Simulation summary

According to r2SCAN+rVV10, perovskite-type SrHfO$_3$ with 2 N and 1 vacancy, both on the O sublattice, per 8 formula units (lowest arrangement found, stress-free, space group P1) (remark: not checked against measurements) has a relative contribution of O orbitals to the CB edge of 0.20 and a relative contribution of N orbitals to the CB edge of 0.09.